## Sr4GeTe5 [I4]
r2SCAN+rVV10 results
Ge–Te nearest-neighbor distance: 2.76 Å
Sr–Te nearest-neighbor distance: 3.28 Å

## FeSn2F6 [P-1]
r2SCAN+U+rVV10 results
elastic stiffness C44: 26.2 GPa
elastic stiffness C55: 11.7 GPa
elastic stiffness C66: 11.5 GPa
elastic stiffness C14: 1.6 GPa
elastic stiffness C15: 0.2 GPa
elastic stiffness C16: -0.6 GPa

## monoclinic Ni6Pt2V [C2/m]
DFT-r2SCAN results
V/N: 11.9 Å³ per atom

## Pd5Au2Ga [I4/mmm]
DFT-r2SCAN results
average interband dielectric loss factor ε″ over the 800–2500 nm band: 59